* Lu₃TlC (Pm3̄m, no. 221), silicon at the carbon position (Si_C), 1 out of 8: DFT-r2SCAN substitutional energy 2.65 eV
* Ge₅Si₃C₂ (Imm2, no. 44), (100) surface, film thickness 5.4 Å: DFT-r2SCAN (remark: doubtful: the cells may differ in a second way, such as a distortion that only some of them made, so their differences needn't come from the stated change) DOS within ~0.2 eV of E_F 0.326 states/eV per atom
* InGaP₂ (R3̄m, no. 166): DFT-HSE06 unit-cell edge length a 4.001 Å, lattice constant c 40.13 Å, crystal density 4.413 g cm⁻³, average nearest-neighbor distance 2.343 Å, shortest interatomic distance 2.185 Å
* Cs2TlMnCl6 (Fm-3m): DFT-PBEsol bulk modulus K 24 GPa
* CaPdNiP2, (100) film, about 8 Å thick, with La for the outermost Ca: HISS+SOC calculated band-gap energy 0.00 eV
* SnGe6STe6 (Cm), neutral Te-on-Ge antisite (site 5 of 6), 42-atom cell, from the pure elements: DFT (LDA) (remark: doubtful: it includes the strain energy of another functional's geometry) E_f 1.02 eV
* V₄N (Pm3̄m, no. 221): HISS volume per atom 11.5 Å3/atom
* alpha-Sn (Fd3̄m, no. 227), substitutional calcium dopant (Ca_Sn), 1 out of 32: DFT-r2SCAN DOS within ~0.4 eV of E_F 0.236 states/eV per atom
* Ga₃AlPAs₃ (Pmm2, no. 25), zinc at the aluminum position (Zn_Al), 1 out of 4: DFT-PBEsol (remark: doubtful) substitutional energy 0.94 eV
* SnGeS₃ (P2₁/c, no. 14), isolated sheet, layer count 1: rVV10 electron affinity (EA) 4.06 eV
* Na₂US₃ (C2/m, no. 12), (010) surface, film thickness 17.8 Å: rVV10 (remark: doubtful: it includes the strain energy of another functional's geometry) specific surface energy 1.18 J/m2
* InCrS₃ (Cmc2₁, no. 36): rVV10 volume per atom 21.1 Å3/atom
* Zn₄Al, thin (101̄1)-oriented layer, thickness ≈ 10 Å, indexed as {733} in the underlying cubic cell, Li substituted for the outermost Zn: DFT-HSE06 vacuum work function 3.43 eV
* La₃Mn₂N₅ (Immm, no. 71), (100) surface, film thickness 3.6 Å: HISS (remark: not the ground state) highest spin moment of any atom 3.509 Bohr magnetons
* InGaPAs (R3m, no. 160), neutral missing arsenic atom (v_As) (site 2 of 4), calculated in a cell of 48 atoms: DFT-HSE06 calculated energy gap between occupied and unoccupied states 0.000 eV, highest spin moment of any atom 0.077 Bohr magnetons
* Zr₈Zn₂CdInC₄ (Imm2, no. 44): DFT-r2SCAN volume per atom 17.8 Å3/atom
* BaSr3Zr2S4Te4 (Amm2): PET-OMat-S+D3(BJ) (machine-learned potential) formation energy per atom -1.72 eV/atom
* AuSnBi₂ (Pmmn, no. 59), (100) surface, film thickness 3.9 Å: PBEsol+D3(BJ) (remark: doubtful: it includes the strain energy of another functional's geometry) specific surface energy 0.76 J/m2
* VNi₂Al₃ (P4/mmm, no. 123): MACE-MPA-0 (machine-learned potential) (remark: without LO-TO splitting) highest optical phonon frequency at Γ 310 1/cm
* AlSbSe₄ (C2/m, no. 12), neutral missing selenium atom (v_Se) (next to 2 Al and 1 Sb), calculated in a cell of 36 atoms: HSEsol DOS within ~0.4 eV of E_F 0.230 states/eV per atom
* 6H-BaRuO₃, nitrogen at the oxygen position (N_O) (site 1 of 2), 1 out of 18: DFT-PBEsol DOS within ~0.4 eV of E_F 0.619 states/eV per atom
* Cu₂SnTe₃ (Cm, no. 8), selenium at the tellurium position (Se_Te) (next to 3 Cu and 1 Sn), 1 out of 15: DFT-r2SCAN unit-cell edge length a 7.452 Å, cell parameter along the b axis 12.93 Å, lattice constant c 4.343 Å, average distance from the dopant site to its 4 nearest neighbors 2.473 Å, relative variation of the volume per atom -1.313 %
* Ni₆CuAgSnPb₁₁ (Pm, no. 6): DFT-PBEsol formation energy per atom 0.09 eV/atom
* Cd₂Zn₄S₂Te₃Se (C2, no. 5): DFT-PBEsol DOS within ~0.4 eV of E_F 0.037 states/eV per atom, alloy formation enthalpy from the C222 parent compounds CdZn₂STe₂ and CdZn₂SSe₂ 7.402 meV/atom